formula	symmetry	system	method	result
Cs₃AsO₄	I4̄2m	gap: HSE06, wavelength: 589, thickness: 500	an independent-particle absorption spectrum (r²SCAN, shifted to HSE06's gap)	reciprocal dispersive power 46.5
LiBrO₃·H₂O	P1	gap: HSE06, wavelength: 589, thickness: 500	an independent-particle absorption spectrum (r²SCAN, shifted to HSE06's gap)	reciprocal dispersive power 37.3
LiGeCl₃	R3̄	gap: HSE06, wavelength: 589, thickness: 500	an independent-particle absorption spectrum (r²SCAN, shifted to HSE06's gap)	reciprocal dispersive power 26.5
InHfBr3F2	Cm	-	an independent-particle absorption spectrum (r²SCAN+rVV10, shifted to G0W0's gap)	reciprocal dispersive power 29.9; spread in the absorption edge across light polarizations 0.32 eV; optical absorption coefficient α at 230 nm 1.09 per μm; 230 nm birefringence 0.403; optical constant n at 230 nm 2.53; calculated absorption onset relative to the band gap 0.70 eV
ZrTiO4	I41/amd	-	r²SCAN with independent particles and HSE06's gap	reciprocal dispersive power 33.5
Sc₂(CN₂)₃	C2/m	gap: HSE06, wavelength: 589, thickness: 500	an independent-particle absorption spectrum (r²SCAN, shifted to HSE06's gap)	reciprocal dispersive power 17.8